{"formula": "Zr6RhPt", "sg": "No. 139", "xc": "r²SCAN", "D(EF) with spin-orbit interaction [per eV per atom]": 0.78, "E_coh with spin-orbit coupling [eV per atom]": 5.98}
{"formula": "Hf2CoIn", "sg": "No. 12", "xc": "r²SCAN", "cell volume per atom [Å^3/atom]": 19.3}
{"formula": "K3VO3S", "sg": "P21/m", "xc": "r²SCAN", "closest V–O contact distance [angstrom]": 1.69, "closest V–S contact distance [angstrom]": 2.24, "closest K–O contact distance [angstrom]": 2.62}
{"formula": "Sc6Cu5Ag", "sg": "No. 65", "xc": "r²SCAN", "interband imaginary permittivity ε″ at 0.5 eV": 85, "interband imaginary permittivity ε″ at 0.75 eV": 27, "interband imaginary permittivity ε″ at 1 eV": 10, "interband imaginary permittivity ε″ at 1.25 eV": 7.1, "interband imaginary permittivity ε″ at 1.5 eV": 6.3, "interband imaginary permittivity ε″ at 2 eV": 6.6}
{"formula": "Li5Co3O8", "sg": "No. 12", "xc": "r2SCAN+U", "theoretical lowest direct bandgap [eV]": 1.18}
{"formula": "LiZnInF6", "sg": "P42nm", "xc": "r²SCAN", "E_above_hull [meV per atom]": 6, "E_coh per atom [eV per atom]": 4.02, "volumetric mass density [g/cm³]": 4.67}
{"formula": "FrEuMo2O8", "sg": "No. 164", "xc": "r2SCAN+U", "formation enthalpy [eV per atom]": -2.35}
{"formula": "Ca3SiO4Cl2", "sg": "No. 14", "xc": "r²SCAN", "effective mass of electrons [mₑ]": 0.63}
{"formula": "LiIr5Be6", "sg": "No. 71", "xc": "r²SCAN", "average interband ε₂ between 800 and 2500 nm": 31}
{"formula": "Sr3MgPdO6", "sg": "R-3c", "xc": "r²SCAN", "shear modulus μ [GPa]": 68.5, "elastic modulus (E) [GPa]": 172, "Poisson's ratio (μ)": 0.26, "volumetric mass density [g/cm³]": 5.51, "bulk modulus [GPa]": 118, "universal elastic anisotropy (AU)": 0.18}
{"formula": "Lu2PdO4", "sg": "Cmce", "xc": "r²SCAN", "formation enthalpy [eV per atom]": -2.89}
{"formula": "RbGdCl4", "sg": "P-1", "xc": "r2SCAN+rVV10", "magnetic moment per atom [μB per atom]": 0.00}
{"formula": "LaRhAgGa2", "sg": "No. 129", "xc": "r²SCAN", "ratio of absorption cross-section to particle volume for a small sphere suspended in water at wavelengths of 400 to 700 nm [μm²/μm³]": 20, "ratio of absorption cross-section to particle volume for a small sphere suspended in water at wavelengths of 700 to 1350 nm [μm²/μm³]": 5.6}
{"formula": "NaLi2Ni(CO3)(PO4)", "sg": "P21", "xc": "r2SCAN+U", "cell volume per atom [Å^3/atom]": 10.4}
{"formula": "FePt", "sg": "No. 51", "xc": "r²SCAN", "reflectivity for light of wavelength 450 nm [%]": 58, "reflectivity for light of wavelength 550 nm [%]": 61, "reflectivity for light of wavelength 633 nm [%]": 58, "reflectivity for light of wavelength 650 nm [%]": 58}
{"formula": "ZrGeF6", "sg": "Fm-3m", "xc": "r²SCAN", "cell volume per atom [Å^3/atom]": 19.2}
{"formula": "LaCu3Ge", "sg": "No. 63", "xc": "r²SCAN", "ratio of absorption cross-section to particle volume for a small sphere suspended in water at wavelengths of 400 to 700 nm [μm²/μm³]": 22, "ratio of absorption cross-section to particle volume for a small sphere suspended in water at wavelengths of 700 to 1350 nm [μm²/μm³]": 5.2}
{"formula": "Y3Ir2PtIn3", "sg": "No. 189", "xc": "r²SCAN", "Y-site Vzz [×10²¹ V/m²]": -3.59, "asymmetry parameter η of the Y EFG tensor": 0.83, "In-site Vzz [×10²¹ V/m²]": 2.69, "asymmetry parameter η of the In EFG tensor": 0.74, "abs(CQ) for In [MHz]": 50.2, "highest nuclear quadrupole resonance frequency of indium [MHz]": 7.98}
{"formula": "Zr2VPd", "sg": "No. 123", "xc": "r²SCAN", "ρ × λ (worst axis) [×10⁻¹⁶ Ω m²]": 22.9}
{"formula": "Sr2Cu2Ga3", "sg": "No. 12", "xc": "r²SCAN", "average Bader charge of Sr [e]": 1.35, "average Bader charge of Cu [e]": -0.58, "average Bader charge of Ga [e]": -0.51}
{"formula": "RbLiNd2Mo4O16", "sg": "No. 15", "xc": "r²SCAN", "abs(CQ) for Li [MHz]": 0.149, "highest nuclear quadrupole resonance frequency of lithium [MHz]": 0.077}
{"formula": "Ba8PdAu2", "sg": "No. 12", "xc": "r²SCAN", "cell volume per atom [Å^3/atom]": 49.1}
{"formula": "Y8AsP3S4", "sg": "No. 166", "xc": "r²SCAN", "wavelength of the reflectance dip [nm]": 640, "reflectivity at the bottom of the spectral dip [%]": 3}
{"formula": "ScNbRuRh", "sg": "No. 216", "xc": "r²SCAN", "closest Nb–Ru contact distance [angstrom]": 2.75, "closest Sc–Rh contact distance [angstrom]": 2.75}